DFT results

formula, space group, system, functional, remark, result
elemental silicon-I, -, "point defect H_Si, q = +1, H displaced from the lattice site on relaxation, similar to a vacancy–interstitial complex, without phonon–carrier scattering", r2SCAN + T-matrix and Boltzmann transport, "this method missed its lab check on dopants that give free carriers; rough, as it's largely extrapolated to long waves; rough, as an atom is too loosely held to be harmonic", lattice thermal conductivity at 300 K (1e21 defects/cm³) 13.8 W/(m K)
amorphous InGaZnO₄, -, "In atom (with a share of the trapped electrons; neighbours O at 2.11, 2.15, 2.18, 2.35 and 2.38 Å; nearest metal Zn at 2.71 Å; 1.97 Å from the defect) at an O vacancy (charge 0; the missing O was bonded to 3 In and 1 Zn; nearest metals Zn at 1.6 Å, In at 2.0 Å, In at 2.3 Å, In at 2.5 Å and Zn at 3.0 Å)", r2SCAN ΔSCF, not checked against measurements; a learned potential made the glass, core-level In 3d binding-energy shift (relative to its element's mean in the defect-free film) -0.45 eV
amorphous HfO2 with 6.7 OH per nm², -, "AsH3 adsorbed, 1.19 nm² cell", r2SCAN+rVV10, one patch of a glass that a learned potential made, "change in the cell's dipole moment on adsorption (positive if its positive end points outward) 0.08 e Å; zero-point correction to the adsorption energy 0.04 eV; harmonic entropy of adsorption (250 °C, 1 bar) -125 J/(mol K)"
amorphous SiO₂ surface model (OH coverage = 4.1 nm⁻²), -, "band of the bend of OH bonded to Si (mixed with the Si-O stretch of OH bonded to Si; the 3rd highest in wavenumber of 3 such; 2 modes per cell) at the reacting site before the step O-H* + SiH3(NiPr2) → O-SiH3* + HNiPr2, supercell cross-section 1.5 nm²", r2SCAN+rVV10, "one small patch, and a learned potential made the glass; less sure, as it couples to atoms that were held", share of the named motion in the band 62 %
molybdenum, Im-3m, point defect I_Mo, PBEsol + defect scattering theory, -, residual resistivity in the dilute limit 7.14 μΩ cm per at.%
Ru(C₆H₆)(chd)/H₂O thermal ALD process for Ru on Ru(10-15), -, "doses: 10 Pa for 2 s then 100 Pa for 10 s, with 5 s purges, chd: 1,3-cyclohexadiene", a mean-field microkinetic model on r2SCAN+rVV10//rev-vdW-DF2 (worse than guessing on published processes), "this model missed its lab check; every site acts as a step edge in the model; the precursor already loosens a ligand as it lands; the model has no sink for the precursor's carbon, so any that stays limits growth", lowest temperature of the ALD window (scanned from 50 to 400 °C) 325 °C
first transition state for cleavage of the Si–O bond in the SiO₂ cluster model Si(OSiH₃)₃-OH by H₂F₃⁻ in aqueous solution, -, "3 further explicit waters, etchant at 1 mol/L, associative path; at this point: Si-F forms and H transfer", B3LYP-D4/C-PCM, -, Si-O distance (bond to the leaving group) 1.717 Å; magnitude of the imaginary frequency 173 cm-1; Si-F distance (forming bond) 2.182 Å; angle between the forming bond and the bond to the leaving group 178 degrees
the gas-phase oxidative addition Cu(hfac) + Si2H6 → Cu(SiH3)2(hfac), -, hfac: hexafluoroacetylacetonate, transition-state theory with Eckart tunneling on r2SCAN-D4//ωB97X-D3(BJ), "the same calculation in ωB97M-V missed its lab check on rates; in ωB97M-V at 300 °C it's limited by collisions, so only an upper bound; overstated, as the saddle lies below the reactants; may be far slower at low pressure", "log10 of the rate constant in cm³ molecule⁻¹ s⁻¹ (100 °C, high-pressure limit) -9.5; log10 of the rate constant in cm³ molecule⁻¹ s⁻¹ (200 °C, high-pressure limit) -9.5; log10 of the rate constant in cm³ molecule⁻¹ s⁻¹ (300 °C, high-pressure limit) -9.4; log10 of the rate constant in cm³ molecule⁻¹ s⁻¹ (400 °C, high-pressure limit) -9.4"